Formula; System; Theory; Remark; Result
W (110), bare; "reaction MoO2Cl2 → MoOCl2* + O* at a full inhibitor layer of 3-hexyne (bound by hexyne → C6H9* + ½ H2; 3.4 per nm²), at a gas pressure of 10 Pa, in a 1.48 nm² simulation cell"; transition-state theory on rev-vdW-DF2//r2SCAN+rVV10; "not checked against measurements; from a constrained structure, not a true saddle; the top may be a constrained point on the way into the layer; with estimated vibrations"; "Arrhenius activation energy of the surface reaction starting from the adsorbed state at 400 °C 0.60 eV; log10 of the rate constant from the adsorbed state in s⁻¹ at 400 °C 7.5; log10 k_r (reverse reaction, k_r in s⁻¹) at 400 °C -8.2; log10 of the fraction of impinging molecules that react at 400 °C -6.2"
Cu (111), bare; "reaction [C2H3O2]* + Hf(MeCp)2Me(OMe) → Me* + [C2H3O2]Hf(MeCp)2(OMe)* (Hf(MeCp)2Me(OMe) = methoxo(methyl)bis(methylcyclopentadienyl)hafnium) at a full inhibitor layer of acetic acid (bound by AcOH → C2H3O2* + ½ H2; 6.7 per nm²), at a gas pressure of 10 Pa, in a 1.48 nm² simulation cell"; transition-state theory on rev-vdW-DF2//r2SCAN+rVV10; "not checked against measurements; a higher saddle may lie on the way; an unconfirmed saddle; with estimated vibrations"; "Arrhenius activation energy of the surface reaction starting from the adsorbed state at 250 °C 2.63 eV; log10 of the rate constant from the adsorbed state in s⁻¹ at 250 °C -13.7; log10 of the fraction of impinging molecules that react at 250 °C -28.6"
hydroxylated monoclinic ZrO₂ (-111) surface with a bridging OH density of 4.5 nm⁻²; "reaction O-H* + Ru(EtCp)2 → O-Ru(EtCp)* + EtCpH (Ru(EtCp)2 = bis(ethylcyclopentadienyl)ruthenium) at a full inhibitor layer of aniline (bound by aniline + OH* → C6H6N* + H2O; 2.3 per nm²), at a gas pressure of 10 Pa, in a 1.33 nm² simulation cell"; transition-state theory on ωB97M-V//r2SCAN+rVV10; "not checked against measurements; from a constrained structure, not a true saddle; with estimated vibrations"; "Arrhenius activation energy of the surface reaction starting from the adsorbed state at 250 °C 2.28 eV; log10 of the rate constant from the adsorbed state in s⁻¹ at 250 °C -9.5; log10 of the fraction of impinging molecules that react at 250 °C -17.4"
amorphous HfO2 with 6.7 OH per nm²; "reaction [C4H9S]* + MoCl5 → Cl* + [C4H9S]MoCl4 at a full inhibitor layer of butanethiol (bound by BuSH + OH* → C4H9S* + H2O; 3.3 per nm²), 1.19 nm² cell, gas at 10 Pa"; transition-state theory on HSE06-D3(BJ)//r2SCAN+rVV10; "not checked against measurements; an unconfirmed saddle; one patch of a glass that a learned potential made; with estimated vibrations"; "Arrhenius activation energy of the surface reaction starting from the adsorbed state at 400 °C 0.48 eV; log10 of the rate constant from the adsorbed state in s⁻¹ at 400 °C 9.6; log10 of the fraction of impinging molecules that react at 400 °C 0.0"
a-Si₃N₄ with 4.3 NH₂/nm² and 4.3 NH/nm²; "reaction N-H* + Hf(NMe2)4 → N-Hf(NMe2)3* + HNMe2 (Hf(NMe2)4 = tetrakis(dimethylamido)hafnium) at a full inhibitor layer of dichlorodimethylsilane (bound by SiMe2Cl2 + H* → SiC2H6Cl* + HCl; 2.6 per nm²), less one molecule per cell,, at a gas pressure of 10 Pa, in a 1.16 nm² simulation cell"; transition-state theory on rev-vdW-DF2//r2SCAN+rVV10; "not checked against measurements; its edge-sharing tetrahedra may be unusually reactive; one patch of a glass that a learned potential made; the slab has a lower form; with estimated vibrations"; "Arrhenius activation energy of the surface reaction starting from the adsorbed state at 250 °C 1.01 eV; log10 of the rate constant from the adsorbed state in s⁻¹ at 250 °C -0.6; log10 k_r (reverse reaction, k_r in s⁻¹) at 250 °C 4.3; log10 of the fraction of impinging molecules that react at 250 °C -13.4"
bare Ru(0001); "reaction Ru(EtCp)2 → C14H17Ru* + H* (by C-H scission; Ru(EtCp)2 = bis(ethylcyclopentadienyl)ruthenium) at a full inhibitor layer of chlorotrimethylsilane (bound by SiMe3Cl → SiC3H8Cl* + ½ H2; 1.9 per nm²), less one molecule per cell,, 1.57 nm² cell, gas at 10 Pa"; transition-state theory on r2SCAN+rVV10; "not checked against measurements; an unconfirmed saddle; the inhibitors move aside, over an unknown barrier; the reference layer relaxed to a lower form; with estimated vibrations"; "Arrhenius activation energy of the surface reaction starting from the adsorbed state at 250 °C 0.46 eV; log10 of the frequency factor for reaction of the adsorbed molecule in s⁻¹ at 250 °C 13.1; log10 of the rate constant from the adsorbed state in s⁻¹ at 250 °C 8.6; log10 k_r (reverse reaction, k_r in s⁻¹) at 250 °C 8.7; log10 of the fraction of impinging molecules that react at 250 °C 0.0"
amorphous SiO₂ with 4.1 OH/nm²; reaction O-H* + SiH3Cl → O-SiH3* + HCl, at a gas pressure of 10 Pa, in a 1.45 nm² simulation cell; transition-state theory on optB88-vdW//r2SCAN+rVV10; "r2SCAN+rVV10 missed its lab check on sticking probabilities; one patch of a glass that a learned potential made; the adsorbed and transition states count from slightly different forms of the surface; the reference surface relaxed to a lower form; the slab has a lower form"; "Arrhenius activation energy of the surface reaction starting from the adsorbed state at 250 °C 1.09 eV; log10 of the rate constant from the adsorbed state in s⁻¹ at 250 °C 0.9"
amorphous Al₂O₃ with 7.2 OH/nm²; "reaction [C2H5O]* + MoOCl4 → Cl* + [C2H5O]MoOCl3 at a full inhibitor layer of ethanol (bound by EtOH + OH* → C2H5O* + H2O; 5.4 per nm²), less one molecule per cell,, at a gas pressure of 10 Pa, in a 1.11 nm² simulation cell"; transition-state theory on optB88-vdW//r2SCAN+rVV10; "not checked against measurements; an unconfirmed saddle; one patch of a glass that a learned potential made; the slab has a lower form; with estimated vibrations"; "Arrhenius activation energy of the surface reaction starting from the adsorbed state at 400 °C 0.61 eV; log10 of the rate constant from the adsorbed state in s⁻¹ at 400 °C 8.6; log10 of the fraction of impinging molecules that react at 400 °C -2.8"
Si(100)-(2×1) with two H per dimer, one on each dimer atom; reaction Si-H* + SnCl4 → Si-Cl* + SnHCl3, at a gas pressure of 10 Pa, in a 1.18 nm² simulation cell; transition-state theory on HSE06-D3(BJ)//r2SCAN+rVV10; r2SCAN+rVV10 missed its lab check on sticking probabilities; "Arrhenius activation energy of the surface reaction starting from the adsorbed state at 250 °C 1.01 eV; log10 of the rate constant from the adsorbed state in s⁻¹ at 250 °C 2.6; log10 k_r (reverse reaction, k_r in s⁻¹) at 250 °C 1.1; log10 of the fraction of impinging molecules that react at 250 °C -9.0"
Cu2O(100) with 5.6 bridging OH per nm² (a model of copper's native oxide); "reaction Ru(EtCp)2 → C14H17Ru* + H* (by C-H scission, and then H2O leaves to the gas, taking the surface's OH with it; Ru(EtCp)2 = bis(ethylcyclopentadienyl)ruthenium), 1.43 nm² cell, gas at 10 Pa"; transition-state theory on HSE06-D3(BJ)//r2SCAN+rVV10; r2SCAN+rVV10 missed its lab check on sticking probabilities; "Arrhenius activation energy of the surface reaction starting from the adsorbed state at 250 °C 1.56 eV; log10 of the rate constant from the adsorbed state in s⁻¹ at 250 °C -1.5; log10 k_r (reverse reaction, k_r in s⁻¹) at 250 °C -0.1; log10 of the fraction of impinging molecules that react at 250 °C -8.2"
amorphous WO3 with 4.1 OH per nm² (a model of tungsten's native oxide); "reaction O-H* + HfCl4 → O-HfCl3* + HCl at a full inhibitor layer of bis(dimethylamino)dimethylsilane (bound by SiMe2(NMe2)2 + 2 H* → SiC4H13N* + C2H7N; 2.0 per nm²), less one molecule per cell,, 1.46 nm² cell, gas at 10 Pa"; transition-state theory on HSE06-D3(BJ)//r2SCAN+rVV10; "not checked against measurements; an unconfirmed saddle; one patch of a glass that a learned potential made; with estimated vibrations"; "Arrhenius activation energy of the surface reaction starting from the adsorbed state at 250 °C 0.58 eV; log10 of the rate constant from the adsorbed state in s⁻¹ at 250 °C 7.5; log10 k_r (reverse reaction, k_r in s⁻¹) at 250 °C 4.5; log10 of the fraction of impinging molecules that react at 250 °C 0.0"
bare TiN(100) surface; "reaction IiPr → C9H15N2* + H* (by C-H scission, on the surface's metal atoms; IiPr = 1,3-diisopropylimidazol-2-ylidene), at a gas pressure of 10 Pa, in a 1.16 nm² simulation cell"; transition-state theory on rev-vdW-DF2//r2SCAN+rVV10; "this method missed its lab check on sticking probabilities; crowded by its periodic images"; "Arrhenius activation energy of the surface reaction starting from the adsorbed state at 250 °C 1.53 eV; log10 of the rate constant from the adsorbed state in s⁻¹ at 250 °C -2.5"
Mo (110), bare; "reaction Hhfac → C5HF6O2* + H* (by C-H scission; Hhfac = hexafluoroacetylacetone (enol)), at a gas pressure of 10 Pa, in a 1.12 nm² simulation cell"; transition-state theory on r2SCAN+rVV10; this method missed its lab check on sticking probabilities; "Arrhenius activation energy of the surface reaction starting from the adsorbed state at 250 °C 0.58 eV; log10 of the frequency factor for reaction of the adsorbed molecule in s⁻¹ at 250 °C 13.5; log10 of the rate constant from the adsorbed state in s⁻¹ at 250 °C 7.9; log10 k_r (reverse reaction, k_r in s⁻¹) at 250 °C 3.9; log10 of the fraction of impinging molecules that react at 250 °C 0.0"
amorphous MoO₃ with 4.1 × 10¹⁴ OH/cm² (model of Mo native oxide); "reaction O-H* + MoCl5 → O-MoCl4* + HCl at a full inhibitor layer of aniline (bound by aniline + OH* → C6H6N* + H2O; 2.7 per nm²), less one molecule per cell,, at a gas pressure of 10 Pa, in a 1.46 nm² simulation cell"; transition-state theory on optB88-vdW//r2SCAN+rVV10; "not checked against measurements; from a constrained structure, not a true saddle; one patch of a glass that a learned potential made; the constraint may raise the top; with estimated vibrations"; "Arrhenius activation energy of the surface reaction starting from the adsorbed state at 400 °C 1.07 eV; log10 of the rate constant from the adsorbed state in s⁻¹ at 400 °C 5.2; log10 k_r (reverse reaction, k_r in s⁻¹) at 400 °C 10.5; log10 of the fraction of impinging molecules that react at 400 °C 0.0"
amorphous TiO₂ with 4.1 OH/nm²; "reaction C5H13O3Si* + H2 → C5H14O3Si + H* at a full inhibitor layer of trimethoxy(propyl)silane (bound by Si(nPr)(OMe)3 + H* → SiC5H13O2* + CH4O; 2.0 per nm²), at a gas pressure of 10 Pa, in a 1.46 nm² simulation cell"; transition-state theory on HSE06-D3(BJ)//r2SCAN+rVV10; "r2SCAN+rVV10 missed its lab check on layers' densities and losses; one patch of a glass that a learned potential made; with estimated vibrations"; "Arrhenius activation energy of the surface reaction starting from the adsorbed state at 250 °C 1.83 eV; log10 of the rate constant from the adsorbed state in s⁻¹ at 250 °C -6.3; log10 k_r (reverse reaction, k_r in s⁻¹) at 250 °C 11.7; Arrhenius activation energy of the gaseous product's desorption step, 250 °C 0.99 eV; decadic logarithm of the rate constant for release of the gaseous product from the surface in s⁻¹ at 250 °C 12.2; log10 of the fraction of impinging molecules that react at 250 °C -20.6"